First-principles data

Q: What does r2SCAN meta-GGA give for Sn_Ga with added H near the a-Al2O3/a-InGaZnO4 interface (a-InGaZnO4 side of interface 1, d = 0.6 Å) (remark: one site in one model; not checked against measurements)?
A: The passivation reaction energy (negative if exothermic) exchanging atoms with H2 molecules (Fermi level at mid-gap of amorphous InGaZnO4) is -1.61 eV.

Task: estimate the r2SCAN meta-GGA result for N on O's site with added H near the interface of amorphous SiO2 on amorphous InGaZnO4 (model 2) (a-InGaZnO4 side of interface 1, d = 1.5 Å) (remark: one site in one model; not checked against measurements).
Answer: passivation reaction energy (negative if exothermic) exchanging atoms with H2 molecules (Fermi level at mid-gap of amorphous InGaZnO4) -2.10 eV

Q: What does HSE06 hybrid DFT give for an O vacancy with added 2 H near the interface of amorphous HfO2 on amorphous In2O3 (0.0 Å into the amorphous HfO2 from interface 1) (remark: one site in one model; a lower structure may be missing; the passivant doesn't stay bonded at the defect; a nearby site is lower; a lower state of another sort isn't counted; its depth differs with its charge; not checked against measurements)?
A: The passivation reaction energy (negative if exothermic) exchanging atoms with H2 molecules (Fermi level at mid-gap of amorphous In2O3) is -3.73 eV.

Task: estimate the HSE06 hybrid DFT result for a complex of added hydrogen and a trivalent silicon center (back-bonded to three C) near the interface in SiO2-covered 4H-SiC(11-20) (0.8 Å into the 4H-SiC from interface 1) (remark: one site in one model; a lower structure may be missing; this method missed its lab check).
Answer: passivation reaction energy (negative if exothermic) exchanging atoms with H2 molecules (Fermi level at mid-gap of 4H-SiC) -1.60 eV

Task: estimate the r2SCAN meta-GGA result for In vacancy decorated with 3 H atoms near the amorphous Al2O3/amorphous In3GaZn2O8 interface (a-In3GaZn2O8 side of interface 1, d = 2.3 Å) (remark: one site in one model; not checked against measurements).
Answer: passivation reaction energy (negative if exothermic) exchanging atoms with H2 molecules (Fermi level at mid-gap of amorphous In3GaZn2O8) -6.58 eV

Q: What does HISS give for V_O–H complex near the a-HfO2/a-InGaZn4O7 interface (a-HfO2 side of interface 1, d = 1.0 Å) (remark: one site in one model; the defect moves or rebonds away from this site; a lower structure may be missing; the passivant doesn't stay bonded at the defect; includes a wider rearrangement of the stack; its depth differs with its charge; not checked against measurements)?
A: The passivation reaction energy (negative if exothermic) exchanging atoms with H2 molecules (Fermi level at mid-gap of amorphous InGaZn4O7) is -1.82 eV.

Q: What does HSE06 hybrid DFT give for Hf on Ga's site with added H near the interface of amorphous HfO2 on amorphous InGa3Zn2O8 (2.8 Å into the amorphous InGa3Zn2O8 from interface 1) (remark: one site in one model; includes a wider rearrangement of the stack; not checked against measurements)?
A: The passivation reaction energy (negative if exothermic) exchanging atoms with H2 molecules (Fermi level at mid-gap of amorphous InGa3Zn2O8) is -2.18 eV.

Task: estimate the r2SCAN meta-GGA result for O vacancy decorated with 2 H atoms near the amorphous Al2O3/amorphous InGaZn4O7 interface (a-Al2O3 side of interface 1, d = 1.9 Å) (remark: one site in one model; a lower structure may be missing; the passivant doesn't stay bonded at the defect; its depth differs with its charge; not checked against measurements).
Answer: passivation reaction energy (negative if exothermic) exchanging atoms with H2 molecules (Fermi level at mid-gap of amorphous InGaZn4O7) -1.45 eV